Computed values

| crystal | case | functional | remark | change in standard Gibbs free energy at 25 °C [kJ mol⁻¹] |
|---|---|---|---|---|
| aqueous conversion of [TaO(C2H4NO2)(OH)3]⁻ (distorted octahedral, singlet, ligand bound by 1 amine N and 1 carboxyl O) to [TaO(C2H5NO2)(OH)4]⁻ (octahedral, singlet, ligand bound by 1 carboxyl O, protonated at amine N) | balanced by liquid water; ligand, in any protonation state: glycinate | LC-ωPBE-D3(BJ)/SMD//B3LYP-D4 with no outer waters | not checked against measurements | 31.0 |
| aqueous conversion of [GaCl2(OH)(H2O)2] (trigonal bipyramidal, singlet) to [GaCl2(OH)(H2O)3] (octahedral, singlet) | any H2O consumed or released counted as liquid water | PBE0-D3(BJ)/SMD//B3LYP-D4 with no outer waters | not checked against measurements | 21.8 |
| aqueous conversion of [MoO2(C4H5O6)(OH)(H2O)] (octahedral, singlet, ligand bound by 1 alcohol OH and 1 carboxyl O, protonated at alcohol O, carboxyl O and coordinated alcohol O) to [MoO2(C4H5O6)(OH)(H2O)] (octahedral, singlet, ligand bound by 1 alcohol O and 1 carboxyl O, protonated at alcohol O and carboxyl O ×2) | ligand, in any protonation state: L-tartrate | ωB97M-V/SMD//B3LYP-D4 with 12 explicit outer waters and a learned potential's vibrations | not checked against measurements; unsure by about 10 kJ/mol | 22.0 |
| aqueous conversion of [In(OH)3(H2O)3] (octahedral, singlet) to [In(OH)3(H2O)] (tetrahedral, singlet) | any H2O consumed or released counted as liquid water | LC-ωPBE-D3(BJ)/SMD//B3LYP-D4 with no outer waters | not checked against measurements | -7.4 |
| the aqueous conversion of [Cu(C3H10N2)(H2O)3]²⁺ (square pyramidal, doublet, ligand bound by 2 amine N) to [Cu(C3H10N2)(H2O)4]²⁺ (octahedral, doublet, ligand bound by 2 amine N) | balanced by liquid water; ligand, in any protonation state: 1,3-diaminopropane | PBE0-D3(BJ)/SMD//B3LYP-D4 with no outer waters | not checked against measurements; a structure keeps a stray imaginary mode | 2.4 |
| aqueous conversion of [Al(H2P2O7)(H2O)5]⁺ (octahedral, singlet, ligand bound by 1 phosphoryl O, protonated at phosphoryl O ×2) to [Al(H2P2O7)(H2O)4]⁺ (octahedral, singlet, ligand bound by 2 phosphoryl O, protonated at phosphoryl O ×2) | balanced by liquid water; ligand, in any protonation state: pyrophosphate | LC-ωPBE-D3(BJ)/SMD//B3LYP-D4 with no outer waters | not checked against measurements | -21.7 |
| aqueous conversion of [TiF(OH)(H2O)4]²⁺ (octahedral, singlet) to [TiF(OH)(H2O)5]²⁺ (pentagonal bipyramidal, singlet) | any H2O consumed or released counted as liquid water | ωB97M-V/SMD//B3LYP-D4 with 12 explicit outer waters and a learned potential's vibrations | not checked against measurements; unsure by about 10 kJ/mol; a structure keeps a stray imaginary mode | 26.0 |
| aqueous conversion of [GaF2(OH)(H2O)3] (octahedral, singlet) to [GaF2(OH)(H2O)] (tetrahedral, singlet) | any H2O consumed or released counted as liquid water | ωB97M-V/SMD//B3LYP-D4 with no outer waters | not checked against measurements | -3.3 |
| aqueous conversion of [Ce(NH3)(OH)(H2O)6]²⁺ (square antiprismatic, doublet) to [Ce(NH3)(OH)(H2O)6]²⁺ (dodecahedral, doublet) | - | ωB97M-V/SMD//B3LYP-D4 with 12 explicit outer waters and a learned potential's vibrations | not checked against measurements; unsure by about 10 kJ/mol | 16.0 |
| aqueous conversion of [Cu(C2H4NO2)(H2O)] (distorted T-shaped, singlet, ligand bound by 1 amine N and 1 carboxyl O) to [Cu(C2H4NO2)(H2O)3] (seesaw, singlet, ligand bound by 1 amine N) | balanced by liquid water; ligand, in any protonation state: glycinate | PBE0-D3(BJ)/SMD//B3LYP-D4 with no outer waters | not checked against measurements | 25.8 |
| the aqueous conversion of [Zn(C2HO4)(H2O)4]⁺ (octahedral, singlet, ligand bound by 2 carboxyl O, protonated at carboxyl O) to [Zn(C2HO4)(H2O)5]⁺ (octahedral, singlet, ligand bound by 1 carboxyl O, protonated at carboxyl O) | balanced by liquid water; ligand, in any protonation state: oxalate | PBE0-D3(BJ)/SMD//B3LYP-D4 with no outer waters | not checked against measurements | 5.9 |
| aqueous conversion of [SnCl2(OH)]⁻ (trigonal pyramidal, singlet) to [SnCl2(OH)(H2O)]⁻ (seesaw, singlet) | any H2O consumed or released counted as liquid water | ωB97M-V/SMD//B3LYP-D4 with 12 explicit outer waters and a learned potential's vibrations | not checked against measurements; unsure by about 10 kJ/mol | 16.0 |
| aqueous conversion of [Cd(C2H4O7P2)(H2O)4]²⁻ (distorted octahedral, singlet, ligand bound by 2 phosphoryl O, protonated at alcohol O) to [Cd(C2H4O7P2)(H2O)3]²⁻ (trigonal bipyramidal, singlet, ligand bound by 2 phosphoryl O, protonated at alcohol O) | balanced by liquid water; ligand, in any protonation state: 1-hydroxyethane-1,1-diphosphonate | LC-ωPBE-D3(BJ)/SMD//B3LYP-D4 with no outer waters | not checked against measurements | -2.3 |
| the aqueous conversion of [TiO(H3SiO4)2(H2O)3] (distorted octahedral, singlet, ligand bound by 2 O, protonated at O ×6) to [Ti(H3SiO4)2(OH)2(H2O)] (trigonal bipyramidal, singlet, ligand bound by 2 O, protonated at O ×6) | balanced by liquid water; ligand, in any protonation state: silicate | ωB97M-V/SMD//B3LYP-D4 with no outer waters | not checked against measurements | -13.0 |
| aqueous conversion of [Zn(NO3)(OH)(H2O)3] (distorted octahedral, singlet, ligand bound by 2 O) to [Zn(NO3)(OH)(H2O)2] (tetrahedral, singlet, ligand bound by 1 O) | balanced by liquid water; ligand, in any protonation state: nitrate | r2SCAN-D4/SMD//B3LYP-D4 with no outer waters | not checked against measurements | -2.2 |
| aqueous conversion of [Zr(C2H5NO2)(OH)2(H2O)4]²⁺ (distorted dodecahedral, singlet, ligand bound by 2 carboxyl O, protonated at amine N) to [Zr(C2H5NO2)(OH)2(H2O)3]²⁺ (octahedral, singlet, ligand bound by 1 carboxyl O, protonated at amine N) | balanced by liquid water; ligand, in any protonation state: glycinate | PBE0-D3(BJ)/SMD//B3LYP-D4 with no outer waters | not checked against measurements | -9.9 |
| aqueous conversion of [Ni(NO3)3(H2O)3]⁻ (octahedral, triplet, ligand bound by 3 O) to [Ni(NO3)3(H2O)]⁻ (octahedral, triplet, ligand bound by 5 O) | balanced by liquid water; ligand, in any protonation state: nitrate | LC-ωPBE-D3(BJ)/SMD//B3LYP-D4 with no outer waters | not checked against measurements | 2.5 |
| the aqueous conversion of [Fe(H3SiO4)(H2O)5]⁺ (octahedral, quintet, ligand bound by 1 O, protonated at O ×3) to [Fe(H3SiO4)(H2O)4]⁺ (trigonal bipyramidal, quintet, ligand bound by 1 O, protonated at O ×3) | balanced by liquid water; ligand, in any protonation state: silicate | LC-ωPBE-D3(BJ)/SMD//B3LYP-D4 with no outer waters | not checked against measurements | -1.6 |
| the aqueous conversion of [Y(C2H3O2)(H2O)6]²⁺ (dodecahedral, singlet, ligand bound by 2 carboxyl O) to [Y(C2H3O2)(H2O)7]²⁺ (square antiprismatic, singlet, ligand bound by 1 carboxyl O) | balanced by liquid water; ligand, in any protonation state: acetate | r2SCAN-D4/SMD//B3LYP-D4 with no outer waters | not checked against measurements | 1.8 |
| [InCl(OH)(H2O)4]⁺(aq) → [InCl(OH)(H2O)3]⁺(aq) step (octahedral → TBP, both in the singlet state) | any H2O consumed or released counted as liquid water | LC-ωPBE-D3(BJ)/SMD//B3LYP-D4 with no outer waters | not checked against measurements | 5.8 |
| aqueous conversion of [Si(C6H4O2)2(OH)]⁻ (trigonal bipyramidal, singlet, ligand bound by 4 phenolic O) to [Si(C6H4O2)(C6H5O2)(OH)2]⁻ (trigonal bipyramidal, singlet, ligand bound by 3 phenolic O, protonated at phenolic O) | balanced by liquid water; ligand, in any protonation state: catecholate | r2SCAN-D4/SMD//B3LYP-D4 with no outer waters | not checked against measurements | 25.5 |
| aqueous conversion of [MoO2(C4H3O6)(OH)(H2O)]²⁻ (distorted octahedral, singlet, ligand bound by 1 alcohol O and 1 carboxyl O, protonated at alcohol O) to [MoO2(C4H3O6)(OH)]²⁻ (octahedral, singlet, ligand bound by 1 alcohol O, 1 alcohol OH and 1 carboxyl O, protonated at coordinated alcohol O) | balanced by liquid water; ligand, in any protonation state: L-tartrate | LC-ωPBE-D3(BJ)/SMD//B3LYP-D4 with no outer waters | not checked against measurements | -1.5 |
| aqueous conversion of [Sc(C2H5O7P2)(OH)(H2O)3]⁻ (distorted octahedral, singlet, ligand bound by 2 phosphoryl O, protonated at alcohol O and phosphoryl O) to [Sc(C2H5O7P2)(OH)(H2O)2]⁻ (octahedral, singlet, ligand bound by 3 phosphoryl O, protonated at alcohol O and phosphoryl O) | balanced by liquid water; ligand, in any protonation state: 1-hydroxyethane-1,1-diphosphonate | LC-ωPBE-D3(BJ)/SMD//B3LYP-D4 with no outer waters | not checked against measurements | 8.4 |
| aqueous conversion of [Sb(C5H7O2)(OH)2] (seesaw, singlet, ligand bound by 2 carbonyl O) to [Sb(C5H8O2)(OH)3] (seesaw, singlet, ligand bound by 1 carbonyl O, protonated at carbonyl O) | balanced by liquid water; ligand, in any protonation state: acetylacetonate | ωB97M-V/SMD//B3LYP-D4 with no outer waters | not checked against measurements | 15.0 |